Computed values

* Hf3C2P [P63/mmc]: r2SCAN meta-GGA absorption of a small sphere in water (400 to 700 nm) 14 μm²/μm³, absorption of a small sphere in water (700 to 1350 nm) 7.4 μm²/μm³
* CsCuZrSe$_3$ [Cmcm]: r2SCAN+rVV10 shifted to the HSE06 gap theoretical onset above band gap 0.04 eV, onset of direct absorption at 10 per μm 2.19 eV, direct absorption at 589 nm 8.1 per μm, efficiency of an ideal solar cell 0.5 μm thick by direct absorption 29.4 %
* CeMgTeO$_6$ [P$\bar{3}$1c]: r2SCAN+SOC r2SCAN gap with the coupling 1.76 eV
* VRu2Pt [P4/mmm]: r2SCAN meta-GGA electrons per atom (filled shells, V 3d) 3.8, band centre from the Fermi level (filled shells, V 3d) -2.23 eV, electrons per atom (filled shells, Ru 4d) 7.2, band centre from the Fermi level (filled shells, Ru 4d) -2.80 eV, electrons per atom (filled shells, Pt 5d) 8.7, band centre from the Fermi level (filled shells, Pt 5d) -4.40 eV